Calculated properties

When Al4 Ba2 Ge3 In1 (P-4m2) is calculated with r²SCAN, the 5p-projected electron count per Ba site in the occupied bands is 5.9, the centroid of the occupied Ba 5p PDOS (EF = 0) is -14.26 eV, the 5s-projected electron count per In site in the occupied bands is 1.2, the centroid of the occupied In 5s PDOS (EF = 0) is -5.95 eV, the 5p-projected electron count per In site in the occupied bands is 2.4 and the centroid of the occupied In 5p PDOS (EF = 0) is -3.24 eV.
We ran r²SCAN on BaHgPdF6 (C2) and found that its 5p-projected electron count per Ba site in the occupied bands is 6.0, its centroid of the occupied Ba 5p PDOS (E_VBM = 0) is -10.40 eV, its 5d-projected electron count per Hg site in the occupied bands is 9.8, its centroid of the occupied Hg 5d PDOS (E_VBM = 0) is -5.50 eV, its 4d-projected electron count per Pd site in the occupied bands is 8.4 and its centroid of the occupied Pd 4d PDOS (E_VBM = 0) is -1.88 eV.
When Co1 Mn1 Ni1 Sb1 (F-43m) is calculated with r²SCAN, the 5s-projected electron count per Sb site in the occupied bands is 1.6, the centroid of the occupied Sb 5s PDOS (EF = 0) is -11.40 eV, the 5p-projected electron count per Sb site in the occupied bands is 3.9 and the centroid of the occupied Sb 5p PDOS (EF = 0) is -5.41 eV.
We ran r²SCAN on Co1 Fe1 Zr2 (P4/mmm) and found that its 4d-projected electron count per Zr site in the occupied bands is 3.2, its centroid of the occupied Zr 4d PDOS (EF = 0) is -2.23 eV, its 3d-projected electron count per Fe site in the occupied bands is 6.9, its centroid of the occupied Fe 3d PDOS (EF = 0) is -1.58 eV, its 3d-projected electron count per Co site in the occupied bands is 7.8 and its centroid of the occupied Co 3d PDOS (EF = 0) is -2.31 eV.
When Mo1 Pt4 Rh4 (I4/mmm) is calculated with r²SCAN, the 4d-projected electron count per Mo site in the occupied bands is 5.0, the centroid of the occupied Mo 4d PDOS (EF = 0) is -3.67 eV, the 4d-projected electron count per Rh site in the occupied bands is 8.2, the centroid of the occupied Rh 4d PDOS (EF = 0) is -2.87 eV, the 5d-projected electron count per Pt site in the occupied bands is 8.8 and the centroid of the occupied Pt 5d PDOS (EF = 0) is -4.08 eV.
We ran r²SCAN on La1 Rh1 (P63/mmc) and found that its 5d-projected electron count per La site in the occupied bands is 2.1, its centroid of the occupied La 5d PDOS (EF = 0) is -2.29 eV, its 4f-projected electron count per La site in the occupied bands is 0.2, its centroid of the occupied La 4f PDOS (EF = 0) is -2.06 eV, its 4d-projected electron count per Rh site in the occupied bands is 8.4 and its centroid of the occupied Rh 4d PDOS (EF = 0) is -2.33 eV.
When HfRuAl (Cmcm) is calculated with r²SCAN, the 5d-projected electron count per Hf site in the occupied bands is 2.9, the centroid of the occupied Hf 5d PDOS (EF = 0) is -2.27 eV, the 4d-projected electron count per Ru site in the occupied bands is 7.5, the centroid of the occupied Ru 4d PDOS (EF = 0) is -2.48 eV, the 3p-projected electron count per Al site in the occupied bands is 2.2 and the centroid of the occupied Al 3p PDOS (EF = 0) is -3.55 eV.
When CdZnSeS (P3m1) is calculated with r²SCAN, the 4d-projected electron count per Cd site in the occupied bands is 10, the centroid of the occupied Cd 4d PDOS (E_VBM = 0) is -7.80 eV, the 3d-projected electron count per Zn site in the occupied bands is 10, the centroid of the occupied Zn 3d PDOS (E_VBM = 0) is -6.18 eV, the 4p-projected electron count per Se site in the occupied bands is 5.2 and the centroid of the occupied Se 4p PDOS (E_VBM = 0) is -2.17 eV.
When F8 Np1 Rb1 Tl2 (I-4m2) is calculated with r²SCAN+U, the 4p-projected electron count per Rb site in the occupied bands is 6.0, the centroid of the occupied Rb 4p PDOS (E_VBM = 0) is -8.03 eV, the 6s-projected electron count per Tl site in the occupied bands is 1.9, the centroid of the occupied Tl 6s PDOS (E_VBM = 0) is -1.85 eV, the 6p-projected electron count per Tl site in the occupied bands is 0.4 and the centroid of the occupied Tl 6p PDOS (E_VBM = 0) is -3.29 eV.
We ran r²SCAN on Pt2 Sr1 Y1 (Pmn21) and found that its 4d-projected electron count per Y site in the occupied bands is 1.9, its centroid of the occupied Y 4d PDOS (EF = 0) is -2.90 eV, its 5d-projected electron count per Pt site in the occupied bands is 9.2 and its centroid of the occupied Pt 5d PDOS (EF = 0) is -3.04 eV.
When Li4FeNbO6 (C2) is calculated with r²SCAN+U, the 3d-projected electron count per Fe site in the occupied bands is 5.7, the centroid of the occupied Fe 3d PDOS (E_VBM = 0) is -5.56 eV, the 4d-projected electron count per Nb site in the occupied bands is 2.6, the centroid of the occupied Nb 4d PDOS (E_VBM = 0) is -4.12 eV, the 2p-projected electron count per O site in the occupied bands is 5.1 and the centroid of the occupied O 2p PDOS (E_VBM = 0) is -2.48 eV.
When GdMoO4 (I41/amd) is calculated with r²SCAN+U, the 5d-projected electron count per Gd site in the occupied bands is 1.1, the centroid of the occupied Gd 5d PDOS (E_VBM = 0) is -5.34 eV, the 4f-projected electron count per Gd site in the occupied bands is 7.1, the centroid of the occupied Gd 4f PDOS (E_VBM = 0) is -4.72 eV, the 4d-projected electron count per Mo site in the occupied bands is 3.6 and the centroid of the occupied Mo 4d PDOS (E_VBM = 0) is -5.81 eV.
We ran r²SCAN+rVV10 on Ba1 Bi1 Sn2 Sr1 (Imm2) and found that its 5p-projected electron count per Ba site in the occupied bands is 6.0, its centroid of the occupied Ba 5p PDOS (EF = 0) is -13.92 eV, its 5s-projected electron count per Sn site in the occupied bands is 1.6, its centroid of the occupied Sn 5s PDOS (EF = 0) is -7.35 eV, its 5p-projected electron count per Sn site in the occupied bands is 3.2 and its centroid of the occupied Sn 5p PDOS (EF = 0) is -2.31 eV.
We ran r²SCAN on skutterudite RhSb3 and found that its 4d-projected electron count per Rh site in the occupied bands is 8.4, its centroid of the occupied Rh 4d PDOS (EF = 0) is -3.47 eV, its 5s-projected electron count per Sb site in the occupied bands is 1.7, its centroid of the occupied Sb 5s PDOS (EF = 0) is -9.93 eV, its 5p-projected electron count per Sb site in the occupied bands is 3.2 and its centroid of the occupied Sb 5p PDOS (EF = 0) is -3.63 eV.
We ran r²SCAN on Sc3Co2NiSn3 (P-62m) and found that its 5s-projected electron count per Sn site in the occupied bands is 1.4, its centroid of the occupied Sn 5s PDOS (EF = 0) is -8.01 eV, its 5p-projected electron count per Sn site in the occupied bands is 3.1 and its centroid of the occupied Sn 5p PDOS (EF = 0) is -3.16 eV.
When BaSn4Bi2 (C2/m) is calculated with r²SCAN+rVV10, the 5p-projected electron count per Ba site in the occupied bands is 6.0, the centroid of the occupied Ba 5p PDOS (EF = 0) is -13.94 eV, the 5s-projected electron count per Sn site in the occupied bands is 1.7, the centroid of the occupied Sn 5s PDOS (EF = 0) is -6.65 eV, the 5p-projected electron count per Sn site in the occupied bands is 2.4 and the centroid of the occupied Sn 5p PDOS (EF = 0) is -2.93 eV.
When K3Ba2PaO6 (C2/m) is calculated with r²SCAN, the 5f-projected electron count per Pa site in the occupied bands is 1.5, the centroid of the occupied Pa 5f PDOS (E_VBM = 0) is -0.95 eV, the 2p-projected electron count per O site in the occupied bands is 5.1 and the centroid of the occupied O 2p PDOS (E_VBM = 0) is -1.11 eV.
We ran r²SCAN on Ga1 La1 Pt1 (Pnma) and found that its 5d-projected electron count per La site in the occupied bands is 2.2, its centroid of the occupied La 5d PDOS (EF = 0) is -2.81 eV, its 4f-projected electron count per La site in the occupied bands is 0.2, its centroid of the occupied La 4f PDOS (EF = 0) is -2.10 eV, its 5d-projected electron count per Pt site in the occupied bands is 8.9 and its centroid of the occupied Pt 5d PDOS (EF = 0) is -3.54 eV.
We ran r²SCAN+rVV10 on C32H28MnO10 (P-1) and found that its 2p-projected electron count per O site in the occupied bands is 4.5 and its centroid of the occupied O 2p PDOS (E_VBM = 0) is -5.55 eV.
We ran r²SCAN on Au3 Bi1 Ca2 Ga4 (P-4m2) and found that its 5d-projected electron count per Au site in the occupied bands is 9.6, its centroid of the occupied Au 5d PDOS (EF = 0) is -5.19 eV, its 4s-projected electron count per Ga site in the occupied bands is 1.4, its centroid of the occupied Ga 4s PDOS (EF = 0) is -6.33 eV, its 4p-projected electron count per Ga site in the occupied bands is 2.5 and its centroid of the occupied Ga 4p PDOS (EF = 0) is -3.20 eV.
We ran r²SCAN on Ba1 F1 O5 Se1 V1 (Pbca) and found that its 5p-projected electron count per Ba site in the occupied bands is 5.9, its centroid of the occupied Ba 5p PDOS (E_VBM = 0) is -9.75 eV, its 3d-projected electron count per V site in the occupied bands is 2.9, its centroid of the occupied V 3d PDOS (E_VBM = 0) is -2.91 eV, its 4p-projected electron count per Se site in the occupied bands is 2.1 and its centroid of the occupied Se 4p PDOS (E_VBM = 0) is -4.32 eV.
When Ga1 Pd14 Rh1 (Amm2) is calculated with r²SCAN, the 4d-projected electron count per Rh site in the occupied bands is 8.2, the centroid of the occupied Rh 4d PDOS (EF = 0) is -2.43 eV, the 4d-projected electron count per Pd site in the occupied bands is 9.3, the centroid of the occupied Pd 4d PDOS (EF = 0) is -2.63 eV, the 4s-projected electron count per Ga site in the occupied bands is 1.1 and the centroid of the occupied Ga 4s PDOS (EF = 0) is -7.07 eV.
We ran r²SCAN+rVV10 on Ag1 Cl4 I1 Rb2 (C2/c) and found that its 3p-projected electron count per Cl site in the occupied bands is 5.6 and its centroid of the occupied Cl 3p PDOS (E_VBM = 0) is -2.08 eV.
We ran r²SCAN on O3 Pb2 (R-3c) and found that its 6s-projected electron count per Pb site in the occupied bands is 1.4, its centroid of the occupied Pb 6s PDOS (E_VBM = 0) is -6.28 eV, its 6p-projected electron count per Pb site in the occupied bands is 0.9, its centroid of the occupied Pb 6p PDOS (E_VBM = 0) is -3.33 eV, its 2p-projected electron count per O site in the occupied bands is 4.9 and its centroid of the occupied O 2p PDOS (E_VBM = 0) is -2.21 eV.
When Mn4InSnC2 (P-6m2) is calculated with r²SCAN, the 5s-projected electron count per Sn site in the occupied bands is 1.5, the centroid of the occupied Sn 5s PDOS (EF = 0) is -7.73 eV, the 5p-projected electron count per Sn site in the occupied bands is 2.8, the centroid of the occupied Sn 5p PDOS (EF = 0) is -4.30 eV, the 2p-projected electron count per C site in the occupied bands is 3.4 and the centroid of the occupied C 2p PDOS (EF = 0) is -5.33 eV.
We ran r²SCAN on Co1 Ni6 Pd1 (P4/mmm) and found that its 3d-projected electron count per Co site in the occupied bands is 7.7, its centroid of the occupied Co 3d PDOS (EF = 0) is -3.27 eV, its 3d-projected electron count per Ni site in the occupied bands is 8.8, its centroid of the occupied Ni 3d PDOS (EF = 0) is -2.32 eV, its 4d-projected electron count per Pd site in the occupied bands is 9.3 and its centroid of the occupied Pd 4d PDOS (EF = 0) is -3.67 eV.
When Ag3 Au1 Ga4 La2 (P-4m2) is calculated with r²SCAN, the 5d-projected electron count per La site in the occupied bands is 2.1, the centroid of the occupied La 5d PDOS (EF = 0) is -2.14 eV, the 4f-projected electron count per La site in the occupied bands is 0.1, the centroid of the occupied La 4f PDOS (EF = 0) is -1.66 eV, the 4d-projected electron count per Ag site in the occupied bands is 9.7 and the centroid of the occupied Ag 4d PDOS (EF = 0) is -5.35 eV.
We ran r²SCAN on Au3 Ca1 Si2 (C2/m) and found that its 5d-projected electron count per Au site in the occupied bands is 9.6, its centroid of the occupied Au 5d PDOS (EF = 0) is -5.20 eV, its 3p-projected electron count per Si site in the occupied bands is 3.3 and its centroid of the occupied Si 3p PDOS (EF = 0) is -3.78 eV.
When Rb3TlW2S8 (P-3m1) is calculated with r²SCAN+rVV10, the 4p-projected electron count per Rb site in the occupied bands is 6.0, the centroid of the occupied Rb 4p PDOS (E_VBM = 0) is -10.29 eV, the 6s-projected electron count per Tl site in the occupied bands is 1.8, the centroid of the occupied Tl 6s PDOS (E_VBM = 0) is -3.86 eV, the 6p-projected electron count per Tl site in the occupied bands is 1.1 and the 5d-projected electron count per W site in the occupied bands is 4.6.
We ran r²SCAN+rVV10 on As3 Br1 Hg2 (C2/c) and found that its 5d-projected electron count per Hg site in the occupied bands is 9.9, its centroid of the occupied Hg 5d PDOS (E_VBM = 0) is -6.53 eV, its 4s-projected electron count per As site in the occupied bands is 1.8, its centroid of the occupied As 4s PDOS (E_VBM = 0) is -10.56 eV, its 4p-projected electron count per As site in the occupied bands is 3.5 and its 4p-projected electron count per Br site in the occupied bands is 5.7.
When C4H7Cl3O (P21/c) is calculated with r²SCAN+rVV10, the 3p-projected electron count per Cl site in the occupied bands is 5.1 and the centroid of the occupied Cl 3p PDOS (E_VBM = 0) is -3.12 eV.
When Co3 Mn1 O8 (R-3m) is calculated with r²SCAN+U+rVV10, the 3d-projected electron count per Co site in the occupied bands is 6.9, the centroid of the occupied Co 3d PDOS (E_VBM = 0) is -3.55 eV, the 3d-projected electron count per Mn site in the occupied bands is 4.8, the centroid of the occupied Mn 3d PDOS (E_VBM = 0) is -3.79 eV, the 2p-projected electron count per O site in the occupied bands is 4.8 and the centroid of the occupied O 2p PDOS (E_VBM = 0) is -2.96 eV.